{"formula": "Fm-3m Fe3Al(111) on R-3m NiBr2(0001)", "xc": "r2SCAN+rVV10 with HSE06 band edges", "remark": "this method failed a lab check: a barrier's change between two metals on one substrate", "electron barrier [eV]": 1.05, "hole barrier [eV]": 2.23}
{"formula": "monolayer ZrSe2 on Os(10-10)", "xc": "r2SCAN+rVV10", "unrelaxed work of separation [J/m²]": 1.38, "spacing [Å]": 2.29, "work function of the contact [eV]": 5.24, "change of vacuum level on adding the sheet [eV]": -0.219}
{"formula": "Im-3m V(110) on C2/m Al2O3(100)", "xc": "r2SCAN+rVV10", "shortest distance across [Å]": 2.08, "interface dipole [eV]": 1.81}
{"formula": "cubic HfO₂(111) with a Tl₂PtCl₆(111) overlayer", "xc": "r2SCAN+rVV10 with HSE06 band edges", "valence offset (film less substrate) [eV]": -0.153, "conduction offset (film less substrate) [eV]": -3.02}
{"formula": "I4/mmm MoSi2(001) on P4/nmm BaZrN2(001)", "xc": "r2SCAN+rVV10", "remark": "this method failed a lab check: work of separation", "work of separation [J/m²]": 0.731}
{"formula": "I4/mmm Rb2HgO2(001) on P-43n Ag3PO4(100)", "xc": "r2SCAN+rVV10", "work of separation [J/m²]": 0.585, "shortest distance across [Å]": 2.17, "interface dipole [eV]": -2.43}
{"formula": "P-3m1 ZrTe2(0001) on Fm-3m Cu(111)", "xc": "r2SCAN+rVV10", "work of separation [J/m²]": 1.14, "shortest distance across [Å]": 2.53, "contact potential [eV]": -0.00830}
{"formula": "RuB₂(110)/ZnGeAs₂(110) interface", "xc": "r2SCAN+rVV10", "remark": "this method failed a lab check: work of separation", "work of separation [J/m²]": 2.02}
{"formula": "Zn₈TeSe₇", "sg": "P4̄m2", "xc": "HSE", "calculated band gap [eV]": 2.24}
{"formula": "Cmcm BaZnOS(110) on P-4m2 CdZnTe2(100) [zincblende (110)]", "xc": "r2SCAN+rVV10", "work of separation [J/m²]": 0.629, "shortest distance across [Å]": 1.94, "interface dipole [eV]": -0.496}
{"formula": "beta-Sr₂SiO₄", "xc": "r²SCAN", "shear modulus [GPa]": 50, "Young's modulus [GPa]": 127}
{"formula": "Mo₀.₅W₀.₅S₂/MoSTe van der Waals heterostructure", "xc": "r2SCAN+rVV10 with HSE06 band edges", "remark": "this method failed a lab check: barrier for holes", "hole barrier from the lower sheet into the upper [eV]": 1.25}
{"formula": "LaB₆(111)/LaNi₂(111) interface", "xc": "r2SCAN+rVV10", "work of separation [J/m²]": 2.11, "shortest distance across [Å]": 2.02, "contact potential [eV]": 0.663}
{"formula": "GaSiO₃", "sg": "I4₁/a", "xc": "an estimate of the branch point (r2SCAN)", "height of the branch point above the valence-band top [eV]": 2.28}
{"formula": "Co₂Si(101)/HfSe₃(001) interface", "xc": "r2SCAN+rVV10", "remark": "this method failed a lab check: work of separation", "work of separation [J/m²]": 1.63}
{"formula": "Pd₂Si(101̄0)/Cu(110) interface, coincidence cell 2", "xc": "r2SCAN+rVV10", "work of separation [J/m²]": 3.40, "shortest distance across [Å]": 2.41, "contact potential [eV]": 0.131}
{"formula": "SrTiO₃(100)/Bi₂SiO₅(100) interface, coincidence cell 2", "xc": "r2SCAN+rVV10", "shortest distance across [Å]": 1.96, "interface dipole [eV]": 1.18}
{"formula": "Cu₃Au(111)/Au(111) interface", "xc": "r2SCAN+rVV10", "work of separation [J/m²]": 2.57, "shortest distance across [Å]": 2.68, "contact potential [eV]": -0.0915}
{"formula": "AuI(001) with an AgGaSe₂(101) overlayer", "xc": "r2SCAN+rVV10 with HSE06 band edges", "valence offset (film less substrate) [eV]": -0.257, "conduction offset (film less substrate) [eV]": -0.970}
{"formula": "Pt(110)/ZnCN₂(110) interface", "xc": "r2SCAN+rVV10", "remark": "this method failed a lab check: work of separation", "work of separation [J/m²]": 1.18}
{"formula": "hexagonal C(0001)/hexagonal Si₃N₄(101̄0) interface", "xc": "r2SCAN+rVV10", "shortest distance across [Å]": 2.99, "interface dipole [eV]": -0.555}
{"formula": "Ba2Ti6O11N2", "sg": "Cm", "xc": "r²SCAN", "density [g/cm³]": 4.71, "energy above competing phases [meV/atom]": 17, "cohesive energy [eV/atom]": 6.56}
{"formula": "VH₂(110) on an AgAlO₂(101̄0) substrate", "xc": "r2SCAN+rVV10 with HSE06 band edges", "remark": "this method failed a lab check: a barrier's change between two metals on one substrate", "electron barrier [eV]": 1.01, "hole barrier [eV]": 1.87}
{"formula": "GeS(001)/ferroelectric orthorhombic HfO₂(100) interface", "xc": "r2SCAN+rVV10", "work of separation [J/m²]": 0.439, "shortest distance across [Å]": 2.75, "interface dipole [eV]": -0.781}